{"compound": "Al_Si + H near the 4H-SiC/SiO₂ interface (polar faces)", "system": "at a depth of 5.9 Å in 4H-SiC, measured from interface 1 between its Si face (0001) and SiO₂", "method": "HSE06 hybrid DFT", "remark": "one site in one model; shallow levels aren't counted", "lowest-energy charge state throughout the 4H-SiC gap [e]": 0.00}